Within DFT (PBEsol), a neutral O interstitial in Mn3PtN (P-4m2) (40-atom cell) is found to have a density of states within about 0.4 eV of the Fermi level of 0.840 states/eV per atom, a spin polarisation near the Fermi level of 8.56 %, a net spin moment of the cell of 1.656 μB and a largest spin moment on one atom of 2.734 μB. Within DFT (PBEsol), S at the As position in As3 H1 Sr5 (No. 193) (1 in every 12 substituted) is found to have a substitution energy of -0.51 eV. A neutral Ag vacancy (site 4 of 7) in MgAg14Al (Amm2) (32-atom cell, from the pure elements) was studied in PET-OMAD-S (machine-learned potential), where its defect formation energy equals 0.89 eV. Within r2SCAN-L, Au2 Ge4 Y3 (No. 12) (remark: doubtful: it includes the strain energy of another functional's geometry) is found to have an energy of formation of -0.72 eV/atom.